formula	space group	method	rigidity modulus [GPa]	elastic modulus [GPa]	negative ratio of transverse to axial strain	mass density [g cm⁻³]	bulk modulus under hydrostatic loading [GPa]	universal anisotropy index (5G_V/G_R + K_V/K_R − 6)	measured
monoclinic SrCa3Zn	Cm	r²SCAN	10.2	26.1	0.27	2.36	19.3	0.58	-
rhombohedral BaPt2Sb	R-3m	r2SCAN+rVV10	28.1	75.2	0.34	10.7	75.0	0.83	-
Cs3As5O9	P31m	r²SCAN	8.8	22.5	0.27	3.95	16.6	0.10	-
Be2C	Fm-3m	r²SCAN	243	524	0.08	2.47	207	0.15	Young's modulus = 314.4 GPa (CaF2 type), Poisson's ratio = 0.1 (ceramic, 298 K, hot pressed, 92% dense, 90-96% pure), density = 2.44 g/cm³ (ceramic, true specific gravity)
tetragonal Ti2MnRh9	P4/mmm	r²SCAN	130	331	0.27	10.7	240	0.56	-
tetragonal Ba2RhPtN	P4/mmm	r2SCAN+rVV10	32.9	86.0	0.31	8.17	69.5	3.4	-
tetragonal NaPrO2	I4_1/amd	r²SCAN	42.6	110	0.30	5.11	77.9	1.0	-
LaAu3Al7	R-3c	r²SCAN	70.2	173	0.23	7.49	107	0.26	-
trigonal HfNb3Cr8	P3m1	r²SCAN	61.1	167	0.37	8.61	212	0.64	-
Sc5CCl8	C2/m	r²SCAN	26.5	64.2	0.21	2.94	34.4	0.80	-
tetragonal ScCu4P2	P4_2/mnm	r²SCAN	62.0	162	0.31	6.47	140	0.05	-
monoclinic C8H13Br2NO4	P2_1	r2SCAN+rVV10	5.9	15.3	0.28	2.08	11.5	0.40	-